{"compound": "TiN(111)/orthorhombic Hf0.5Zr0.5O2/TiN(111) stack with 5.6 additional O atoms per nm²", "system": "O atom (bonded to 2 Zr at 2.08 to 2.28 Å and 2 Hf at 2.16 to 2.21 Å; 2.4 Å from the defect's centre; 4.1 Å into the orthorhombic Hf0.5Zr0.5O2 from the electrode's outer plane that the polarization points away from) at an O vacancy (3.8 Å into the orthorhombic Hf0.5Zr0.5O2 from the electrode's outer plane that the polarization points away from) in a stack", "method": "PBEsol ΔSCF on r2SCAN geometries", "remark": "atoms' shifts narrowly missed their lab check; one small model of the interface; the oxide has a head-to-head domain wall", "core-level O 1s binding-energy shift (relative to the same atom without the defect) [eV]": 0.08, "initial-state part of the O 1s shift (relative to the same atom without the defect) [eV]": 0.18, "final-state (screening) part of the O 1s shift (relative to the same atom without the defect) [eV]": -0.10}
{"compound": "N on O's site in amorphous In-Ga-Zn oxide (In:Ga:Zn = 4:1:1)", "system": "at an O site originally bonded to Ga at 1.98 Å, Zn at 2.05 Å, In at 2.11 Å, In at 2.21 Å, Fermi level at the conduction band minimum, against ½N2 and ½O2", "method": "DD-PBE0", "remark": "a learned potential made the glass; not checked against measurements, and a related check on crystals missed; a single hole may be bound too weakly; one site in one model; may include the glass's own relaxation", "formation energy (charge 0) [eV]": 5.01}
{"compound": "ZnInGaO4", "space_group": "R3m, #160", "system": "erbium-on-gallium substitution", "method": "DFT-r2SCAN", "Bader charge of the Er atom (defect charge 0) [e]": 2.14}
{"compound": "hydroxylated monoclinic ZrO2(-111), with 4.5 bridging OH per nm²", "system": "surface Zr atom (bonded to 6 O, and to N of the adsorbate; 1.7 Å below the adsorbate-free surface's top heavy atom) beside the adsorbed product of the step OH* + aniline → NHPh* + H2O, coverage 0.75 per nm²", "method": "r2SCAN ΔSCF on r2SCAN+rVV10 geometries", "remark": "its lab check passed, but had no case like this; its calibration, in a metal, may not carry over; the product may have lower forms; less sure for a transition metal in a compound", "core-level Zr 3d5/2 binding energy (from the vacuum level of the adsorbate-free surface, calibrated to one measured line) [eV]": 185.77}
{"compound": "Si0.5Ge0.5(100)-(2×1), with one H on each dimer atom", "system": "reaction Ge-H* + HfCl4 → Ge-HfCl3* + HCl, 1.22 nm² cell, gas at 10 Pa", "method": "transition-state theory on HSE06-D3(BJ)//r2SCAN+rVV10", "remark": "r2SCAN+rVV10 missed its lab check on sticking probabilities; one random arrangement of the alloy; with estimated vibrations", "log10 of the net rate per site in s⁻¹, ignoring competing reactions (150 °C)": -8.1, "log10 of the net rate per site in s⁻¹, ignoring competing reactions (250 °C)": -6.4, "log10 of the net rate per site in s⁻¹, ignoring competing reactions (350 °C)": -5.3, "log10 of the net rate per site in s⁻¹, ignoring competing reactions (450 °C)": -4.4}
{"compound": "the gas-phase dissociative ionization e⁻ + SiCl2(C2H4) → SiCl2⁺ + C2H4 + 2 e⁻", "method": "ωB97M-V//ωB97X-D3(BJ)", "remark": "not checked against measurements", "thermochemical threshold energy at 0 K [eV]": 10.51}
{"compound": "single Ru adatom on the Mo(110) surface alloy with 25 at.% Si in the outermost layer", "method": "r2SCAN+rVV10", "remark": "the added element's arrangement is assumed", "energy change on exchange with a surface atom [eV]": -0.332}
{"compound": "solid Ga(C5H10NOS)(Et)2 (C5H10NOS has SMILES CCN(CC)C(=O)[S-])", "system": "molecular crystal, space group P21/c, 4 formula units per primitive cell, hypothetical packing copied from the In analogue", "method": "rev-vdW-DF2", "remark": "this method missed its lab check on differences between like compounds; this functional's sublimation energies depend on the pseudopotentials", "static sublimation energy (no vibrations) [kJ/mol]": 104.7, "sublimation enthalpy at 298 K (estimated as the static energy minus 2RT) [kJ/mol]": 99.7, "energy to separate the crystal into unrelaxed molecules [kJ/mol]": 200.1, "energy change of a free molecule on relaxing from its shape in the crystal [kJ/mol]": -95.4}
{"compound": "decomposition of adsorbed CHCHCHCCCO to adsorbed CHCHCHCC and adsorbed CO on the Ru(10-11) surface", "method": "harmonic transition-state theory on RPBE//rev-vdW-DF2", "log10 of the forward rate constant in s⁻¹ (200 °C)": 10.9, "log10 of the forward rate constant in s⁻¹ (300 °C)": 11.2, "log10 of the forward rate constant in s⁻¹ (400 °C)": 11.5, "log10 of the backward rate constant in s⁻¹ (300 °C, per site at unit coverages)": 2.0}
{"compound": "zinc blende BP", "space_group": "F-43m, #216", "system": "lanthanum-on-boron substitution, neutral, La relaxed off-center, defect concentration 1 × 10²⁰ cm⁻³", "method": "HSE06 (partly with r2SCAN force constants) + T-matrix and Boltzmann transport", "remark": "the same calculation in r2SCAN missed its lab check; from a small supercell, whose images affect the defect strongly; rough, as an atom is too loosely held to be harmonic; the force constants are rough", "mean phonon-defect scattering rate from the mass change alone (1.5 THz) [ns⁻¹]": 0.73, "mean phonon-defect scattering rate from the mass change alone (2 THz) [ns⁻¹]": 2.9, "mean phonon-defect scattering rate from the mass change alone (3 THz) [ns⁻¹]": 35, "mean phonon-defect scattering rate from the mass change alone (4 THz) [ns⁻¹]": 540, "mean phonon-defect scattering rate from the mass change alone (6 THz) [ns⁻¹]": 100, "mean phonon-defect scattering rate from the mass change alone (8 THz) [ns⁻¹]": 74}
{"compound": "amorphous mixed oxide of indium, gallium and zinc in the atomic proportions 3:1:1", "system": "O atom (bonded to 3 In and 1 Zn at 2.10 to 2.27 Å), defect-free, melt-quenched sample 3", "method": "HSE06 on r2SCAN geometries", "remark": "such values missed their lab check; a learned potential made the glass", "quadrupole coupling C_Q of ¹⁷O [MHz]": -2.74}
{"compound": "a-Al2O3 (7.2 OH/nm²)", "system": "reaction O-H* + WF6 → O-WF5* + HF at a full inhibitor layer of acetic acid (bound by AcOH + OH* → C2H3O2* + H2O; 5.4 per nm²), 1.11 nm² slab cell, gas phase at 10 Pa", "method": "transition-state theory on HSE06-D3(BJ)//r2SCAN+rVV10", "remark": "not checked against measurements; an unconfirmed saddle; one patch of a glass that a learned potential made; the reference layer relaxed to a lower form; the slab has a lower form; with estimated vibrations", "Arrhenius activation energy of the reaction from the adsorbed state (400 °C) [eV]": 2.76, "log10 of the rate constant of the reaction from the adsorbed state in s⁻¹ (400 °C)": -7.4, "log10 of the reaction probability per collision (400 °C)": -22.5}
{"compound": "the product complex of the gas-phase reaction RuCp2 + Si(CH3)(OSiH3)3 → Ru(CH3)Cp + Si(OSiH3)3(cyclo[CHCHCHCHCH])", "system": "singlet; second reactant: a molecular model of a methyl; surface modeled: a low-k organosilicate", "method": "PW6B95-D3(BJ)//ωB97X-D3(BJ)", "remark": "not checked against measurements", "enthalpy at 298 K relative to the separated reactants [kJ/mol]": 207.5}
{"compound": "bare monoclinic HfO2(-111) substrate", "system": "ordered monolayer of the phosphonic acid C11H25O4P (R-PO(OH)2 → RPO3H* + H*, R = 11-hydroxyundecyl, H* on a surface anion), Γ = 4.58 molecules nm⁻², 2/cell", "method": "rev-vdW-DF2", "remark": "a proton has passed between the heads, so the equation gives their average form", "number of gauche bonds in the tails [per cell]": 0, "mean number of bonds to the surface [per molecule]": 1.5, "mean bond length from the molecule's O to the surface's Hf [Å]": 2.16}
{"compound": "gas-phase reaction LaCl3(C2H4) → LaCl3 + C2H4", "method": "a collision-limit estimate on ωB97M-V//PBE0-D3(BJ)", "remark": "not checked against measurements", "log10 of an upper bound on the high-pressure rate constant in s⁻¹ (200 °C)": 9.2, "log10 of an upper bound on the high-pressure rate constant in s⁻¹ (300 °C)": 10.4, "log10 of an upper bound on the high-pressure rate constant in s⁻¹ (400 °C)": 11.2}
{"compound": "SiI3CH3* dissociation to CH3* + SiI3* on Si-terminated TiSi2 (C54) (111)", "method": "harmonic transition-state theory on rev-vdW-DF2", "remark": "this method missed its lab check on barriers; only an estimate, as no saddle converged", "log10 of the forward rate constant in s⁻¹ (200 °C)": 1.2, "log10 of the forward rate constant in s⁻¹ (300 °C)": 3.4, "log10 of the forward rate constant in s⁻¹ (400 °C)": 5.0, "log10 of the backward rate constant in s⁻¹ (300 °C, per site at unit coverages)": -1.3, "log10 of the reaction probability per collision from the gas (300 °C)": -8.3}